According to HSE06 hybrid DFT, the anti-K2NiF4-type Ba$_4$Bi$_2$O (001) surface (terminated by Ba over Bi, from the bulk band edges) has an electron affinity χ of 2.61 eV. At the r2SCAN with HSE06 band edges level, a magnesium atom occupying a copper lattice site (Mg$_{Cu}$) in AgCuHgSiSe$_4$ (I$\bar{4}$) (at the allowed chemical potentials that minimize its formation energy) (remark: further charges may be stable) shows a ΔE$_f$(q = +1) with the Fermi energy at the VBM of -0.28 eV and a ΔE$_f$(q = 0) with the Fermi energy at the VBM of 0.56 eV.